First-principles data

monoclinic Li2TaO3 (space group C2/m); HSE06 hybrid DFT; volume: 9.5 Å³/atom
monoclinic Rb2CaZn2SeS3 (space group Cm); DSH; theoretical band gap: 4.24 eV
hexagonal Pd3Au3Ga2(10-10) surface (space group P-62m), 12.2 Å thick film; HSE06 hybrid DFT; theoretical band gap: 0.00 eV
orthorhombic Ni5SnAs2(001) surface (space group Immm), 16.7 Å thick film; PET-OMat-S (machine-learned potential); surface energy: 1.09 J/m2